Q: What does rev-vdW-DF2 give for HNMe2 adsorbed on bare Ag(111) (coverage 0.87 per nm², intact)?
A: The shortest bond from adsorbate N to surface Ag is 2.44 Å.